PBEsol gives the band of the Si-O stretch of OH bonded to Si (mixed with the motion of the slab's own bonds; the highest in wavenumber of 3 such; one mode per cell) at the reacting site after the step O-H* + Si(nPr)(OMe)3 → O-Si(OMe)3* + C3H8 on SiO2(101) (α-cristobalite, 4.9 single silanols/nm²) (simulation cell of 1.6 nm²) (remark: not checked against measurements; the product may have lower forms; rough, from few k-points) an infrared band strength per cell, summed over the two in-plane axes of 47 km/mol.

r²SCAN+rVV10 gives the band of the Si-Si stretch of SiH bonded to two Cl and Si (mixed with the motion of the slab's own bonds; symmetric Si-Cl stretch of Cl bonded to Si; one mode per cell) at the reacting site after the step SiHCl3(g) → SiHCl2* + Cl* (at two neighbouring top atoms (bare Si and bare Si)) on otherwise H-passivated (111) surface of Si (simulation cell of 1.2 nm²) (remark: not checked against measurements; the product may have lower forms; less sure, as it couples to atoms that were held) an infrared band strength per cell for out-of-plane polarisation of 1.6 km/mol.